First-principles data

1. LaPd (space group I41/amd), species: H2 O2: r²SCAN −ΔE_rxn for H2 uptake 1.51 eV per molecule, H2 mass uptake (step 1) 0.33 %, −ΔE_rxn for O2 uptake 11.34 eV per molecule, O2 mass uptake (step 1) 3.9 %